Computed values

PBE0-D3(BJ)/SMD//B3LYP-D4 with no outer waters predicts that the aqueous conversion of [Fe(C2H4NO2)(H2O)4]⁺ (octahedral, quintet, ligand bound by 1 amine N and 1 carboxyl O) to [Fe(C2H4NO2)(H2O)3]⁺ (trigonal bipyramidal, quintet, ligand bound by 1 amine N and 1 carboxyl O) (balanced by liquid water; ligand, in any protonation state: glycinate) (remark: not checked against measurements) has a standard Gibbs energy change at 25 °C of 9.7 kJ/mol.

HSE06 ΔSCF on r²SCAN+rVV10 geometries predicts that a C atom (bonded to 3 H and O; C-O 1.43 Å; one of 2 alike) of intact adsorbed Hf(OMe)4 on amorphous SiO2 with 4.1 Si-CH3 per nm² (coverage 0.69 per nm²) (remark: its lab check passed, but had no case like this; one small patch, and a learned potential made the glass) has a core-level C 1s binding energy (from the vacuum level of the adsorbate-free surface, calibrated to one measured line) of 291.64 eV.

HSE06 predicts that the Va_B defect in boron nitride (space group F-43m) (most stable configuration of each charge state) (remark: not checked against measurements) has a transition level above valence band (-1/-2) of 2.87 eV, a pressure coefficient of the transition level's height above the valence band (-1/-2) of 5 meV/GPa and a pressure coefficient of the transition level's depth below the conduction band (-1/-2) of -2 meV/GPa.

r²SCAN on HSE06 geometries gives the F_C–Va_C complex in 4H-carborundum (4H polytype, charge +2, spin 1/2, on the quasi-cubic site of C and the quasi-cubic site of C, about C1 symmetry, nucleus: F with 2 Si at 1.88 to 1.90 Å, part of the defect, 3.73 Å from the atom with the most spin) (remark: rough, as it's sensitive to the k-mesh; in a test radical the isotropic part was over 25% off the all-electron value) an isotropic ¹⁹F hyperfine coupling a of -34.9 MHz and an axial ¹⁹F hyperfine coupling b (A∥ = a + 2b) of 1.67 MHz.

r²SCAN on HSE06 geometries gives Mg on Zn's site next to a vacancy of Zn in InGaZnO4 (space group P2/m) (Ga and Zn ordered in rows, charge -1, spin 1/2, about C1 symmetry, nucleus: Ga with 5 O at 1.87 to 2.15 Å, 1.89 Å from the atom with the most spin) (remark: this charge is never the stable one) a quadrupole coupling eQVzz/h of ⁶⁹Ga of -10.2 MHz and a net spin on the atom (in its Voronoi cell) of -0.009 electrons.

r²SCAN predicts that an O atom (neighbours Zn at 1.86 Å (which has 3 O), In at 2.15 Å (6 O), In at 2.17 Å (6 O), In at 2.31 Å (5 O); 2.54 Å from the defect) at an O vacancy (charge 0; the missing O was bonded to 2 In, 1 Ga and 1 Zn; nearest metals Ga at 1.7 Å, In at 2.1 Å, In at 2.4 Å, Zn at 2.7 Å and Zn at 2.9 Å) in amorphous In-Ga-Zn oxide (In:Ga:Zn = 2:1:3) (remark: such values missed their lab check; a learned potential made the glass; it may ionize in a larger cell) has a quadrupole coupling C_Q of ¹⁷O of 2.28 MHz and a field-gradient asymmetry η of 0.70.

HSE06 + transition-state theory with r²SCAN prefactors predicts that H interstitial in 4:2:3 (In:Ga:Zn) amorphous In-Ga-Zn oxide (sample-averaged) (remark: a learned potential made the glass; the activation energy is too high, to judge by measurements) has a log10 of the defect's diffusivity in cm²/s (charge +1, at 100 °C) of -20.1, a log10 of the defect's diffusivity in cm²/s (charge +1, at 200 °C) of -16.0, a log10 of the defect's diffusivity in cm²/s (charge +1, at 300 °C) of -13.3 and a log10 of the defect's diffusivity in cm²/s (charge +1, at 400 °C) of -11.4.

r²SCAN+rVV10 gives the reaction BCl3(g) → BCl2* + Cl* (dissociative adsorption) at the two atoms of one dimer (bare Si and bare Si) on otherwise passivated Si(001)-(2×1):Cl surface (A_cell = 2.36 nm²) a B-Si distance at the transition state (a bond that the reaction forms) of 2.81 Å, a Cl-Si distance at the transition state (a bond that the reaction forms) of 3.68 Å and a B-Cl distance at the transition state (a bond that the reaction breaks) of 1.77 Å.

RPBE//rev-vdW-DF2 gives the reaction TaCp(CO)2* → Ta(CO)2* + (Cp)* on Si-terminated TaSi2(10-12) (remark: the surface itself rearranges; DFT didn't follow the whole path) an activation barrier from the adsorbed reactant of 2.73 eV.

ωB97X-D3(BJ) gives gaseous YCl⁺ (doublet, cation of: yttrium monochloride) a Y-Cl distance of 2.306 Å.

B2GP-PLYP-D3(BJ)//ωB97X-D3(BJ) predicts that the gas-phase dissociative electron attachment e⁻ + RuO3F → RuO3⁻ + F (remark: not checked against measurements; spin-contaminated) has a thermochemical threshold energy at 0 K of -0.04 eV.

r²SCAN+rVV10 predicts that the reaction La* + 3 F* + 2 PMe3(g) → La vacancy + LaF3(PMe3)2(g) at a top La atom (originally bonded to 9 F) on (0001) surface of LaF3 (1.33 nm² slab cell) (remark: not checked against measurements) has an overall reaction energy per atom removed of 4.68 eV.

PBEsol ΔSCF on r²SCAN+rVV10 geometries gives a C atom (in C2H5; bonded to 2 H and C, and to Ir of the surface) of reacted ZnEt2 (split into C2H5Zn (on Ir) and C2H5 (on Ir)) on pristine Ir(111) (coverage 0.98 × 10¹⁴ cm⁻²) (remark: its lab check passed, but had no case like this; other products may be lower) a core-level C 1s binding energy (from the Fermi level, calibrated to one measured line) of 283.00 eV.

ωB97M-V//ωB97X-D3(BJ) predicts that gaseous AlCl(OCH2CF3) (name: chloro(2,2,2-trifluoroethoxo)aluminium) (remark: not checked against measurements) has an adiabatic ionization energy (the cation is rearranged) of 6.51 eV.

PBEsol on HSE06 geometries predicts that the mean line of the regular Hf atoms inside the orthorhombic Hf0.5Zr0.5O2 in a stack of layer of (100)-oriented o-Hf0.5Zr0.5O2 with an amorphous Al2O3 underlayer (remark: one small model of the interface; the alloy is an ordered stand-in; the frozen core made Hf's shifts 21% too large in test molecules) has a standard deviation over atoms of the initial-state Hf 4f shift of 0.09 eV.

ωB97X-D3(BJ) gives gaseous CdBr2 (name: cadmium dibromide) a Hirshfeld charge on the Cd atom of 0.56 e and a Hirshfeld charge on each Br atom of -0.28 e.

r²SCAN-D4//ωB97X-D3(BJ) gives gaseous SF5Cl (name: chloropentafluorosulfur) (remark: this method's mean absolute error is over its lab check's limit) an adiabatic electron affinity of 2.89 eV.

rev-vdW-DF2 predicts that the reaction Mo((CH3)3CN)2(N(CH3)2)2* + O* → Mo((CH3)3CN)2(CH3NCH2)(N(CH3)2)* + OH* on Mo(111) (remark: this method missed its lab check) has an activation barrier from the separately adsorbed reactants of 0.58 eV.

r²SCAN-D4//ωB97X-D3(BJ) gives the MoF4Cl + Cl⁻ channel of DEA to gaseous MoF4Cl2 (remark: not checked against measurements) a thermochemical threshold energy at 0 K of -1.29 eV.

rev-vdW-DF2 predicts that solid Nb(C8H9S)5 (C8H9S has SMILES Cc1cccc(C)c1[S-]) (molecular solid crystallizing in P-1, primitive cell containing 2 formula units) has a mean Nb-S bond length of 2.401 Å, a shortest intermolecular C-H contact of 2.50 Å, a shortest intermolecular S-C contact of 3.36 Å and a shortest intermolecular S-H contact of 2.81 Å.

PBEsol on rescaled r²SCAN geometries gives an unsupported nanowire of diameter 1.24 nm with its axis along [111], made of columbium (space group Im-3m) (19-atom repeat unit) (remark: functionals differ widely on its moments) a density of states at the Fermi level of 1.25 states/(eV atom).

r²SCAN + defect scattering theory predicts that Se on Ta's site in Ta (space group Im-3m) has a residual resistivity in the dilute limit of 6.59 μΩ cm per at.%.

scalar-relativistic r²SCAN predicts that a pair of neutral N and Au atoms in vacuum (lowest-energy state found, with respect to the isolated atoms) (remark: not checked against measurements) has an interaction energy (0.2 Å apart) of 8668.6 eV, an interaction energy (0.25 Å apart) of 5356.8 eV, an interaction energy (0.3 Å apart) of 3491.2 eV, an interaction energy (0.35 Å apart) of 2344.4 eV, an interaction energy (0.4 Å apart) of 1629.8 eV and an interaction energy (0.45 Å apart) of 1168.9 eV.

r²SCAN gives AlN (wurtzite, P6_3mc) ((0001) film, 0% biaxial strain, single-domain) (remark: not checked against measurements) an elastic constant C11 of 407 GPa, an elastic constant C12 of 138 GPa, an elastic constant C13 of 105 GPa, an elastic constant C33 of 384 GPa and an elastic constant C44 of 123 GPa.

r²SCAN gives an O atom (bonded to 3 In and 1 Ga; 3.31 Å from the defect) at an O vacancy (charge +2; the missing O was bonded to 2 In and 1 Ga; nearest metals Ga at 2.1 Å, In at 2.4 Å, In at 2.7 Å, Ga at 3.0 Å and Ga at 3.4 Å) in amorphous In-Ga oxide (In:Ga = 1:2) (remark: such values missed their lab check; a learned potential made the glass) a quadrupole coupling C_Q of ¹⁷O of 2.99 MHz and a field-gradient asymmetry η of 0.72.

r²SCAN ΔSCF on r²SCAN+rVV10 geometries predicts that a C atom (in C5CrO5; bonded to O and Cr; one of 3 alike) of reacted Cr(CO)6 (split into C5CrO5 (on Ru) and CO (on Ru)) on Ru(0001)-(2×2) with 0.25 ML of O in hcp sites (coverage 0.99 × 10¹⁴ cm⁻²) (remark: not checked against measurements; other products may be lower) has a core-level C 1s binding-energy shift (relative to C bonded to O and Cr in gaseous Cr(CO)6, after adding the adsorbate-free surface's work function) of -2.58 eV, an initial-state part of the C 1s shift (relative to C bonded to O and Cr in gaseous Cr(CO)6, after adding the adsorbate-free surface's work function) of -0.08 eV and a final-state (screening) part of the C 1s shift (relative to C bonded to O and Cr in gaseous Cr(CO)6, after adding the adsorbate-free surface's work function) of -2.50 eV.

ωB97X-D3(BJ) gives gaseous Rh(CO)(PF3)⁺ (singlet, cation of: carbonyl(trifluorophosphine)rhodium) a zero-point energy of 0.539 eV, a lowest harmonic wavenumber of 30 cm-1 and a highest harmonic wavenumber of 2248 cm-1.

r²SCAN + defect scattering theory predicts that the Cd_Rh defect in elemental rhodium (space group Fm-3m) has a residual resistivity in the dilute limit of 2.96 μΩ cm per at.%.

r²SCAN predicts that the calcium adatom on the calcium-terminated (311) face of C15-phase Al2Ca (bulk-truncated surface, most stable termination) (remark: not checked against measurements; uses lower magnetic states in which it wasn't relaxed; this ideal face wouldn't be stable in equilibrium) has a Vineyard attempt frequency (along [0-11]) of 18 THz and a magnitude of the saddle's imaginary frequency (along [0-11]) of 1.0 THz.

PBEsol gives polar orthorhombic (Pca21) HfO2 with Ta on 6.25% of the cation sites and N on 3.12% of the anion sites (zero external stress, single Hf30Ta2O62N2 SQS cell, concerted ferroelectric switching via tetragonal geometry) (remark: not checked against measurements; the tetragonal structure is distorted) a switching barrier of 78.5 meV per formula unit, an energy of the reversed state relative to the start, with the dopants left in place of -1.2 meV per formula unit and a spontaneous polarization (half the charge switched along c) of 54.2 μC/cm².

RPBE//rev-vdW-DF2 predicts that N-covered CoSi2(110) surface with Co/Si termination (atomic N adlayer) (slab cell with a surface area of 1.21 nm²) (remark: not checked against measurements; the surface itself rearranges; lies above a mixture of thinner and denser layers in rev-vdW-DF2) has a mean formation energy per adsorbate (7.4 per nm², against N2(g)) of 0.06 eV.

r²SCAN predicts that the Y_i defect in yttrium monosilicide (space group Cmcm) (most favourable hollow-site position identified, excluding dumbbell configurations) has a relaxation volume (96-site supercell) of 24.7 Å³ and a Bader charge of the interstitial Y atom of 0.65 e.